First-principles data

amorphous gallium zinc oxide with an atomic Ga:Zn ratio of 1:2, Zn atom (bonded to 4 O; 3.81 Å from the defect) at an O vacancy holding one H (charge +1; as H on metal; the missing O was bonded to 1 Ga and 3 Zn; nearest metals Ga at 1.8 Å, Zn at 2.3 Å, Zn at 2.4 Å, Zn at 2.5 Å and Zn at 3.6 Å) / HSE06 on r2SCAN geometries (remark: such values missed their lab check; a learned potential made the glass) / ⁶⁷Zn quadrupolar coupling constant C_Q: 16.4 MHz
amorphous gallium zinc oxide with an atomic Ga:Zn ratio of 1:5, Zn atom (bonded to 4 O; 3.02 Å from the defect) at an O vacancy with one H 2.3 Å away (charge -1; as H on metal; the missing O was bonded to 1 Ga and 3 Zn; the metals nearest to the vacant site are Zn at 1.3 Å, Ga at 1.5 Å, Zn at 2.0 Å, Zn at 2.4 Å and Zn at 3.5 Å) / r2SCAN (remark: such values missed their lab check; a learned potential made the glass; metals trap two of the electrons, and in HSE06 such forms are almost never as stable as charge +1) / ⁶⁷Zn quadrupolar coupling constant C_Q: 11.0 MHz / EFG asymmetry parameter η: 0.30